Calculated properties

HSE06 hybrid DFT predicts that orthorhombic HfSnO4 (Pmmm) has a theoretical width of the largest electronic gap close to EF of 3.840 eV and a theoretical energy gap between occupied and unoccupied states of 3.840 eV.
GW (G₀W₀@r²SCAN) gives γ-CuMoO4 a theoretical width of the largest electronic gap close to EF of 2.819 eV and a theoretical energy gap between occupied and unoccupied states of 2.819 eV.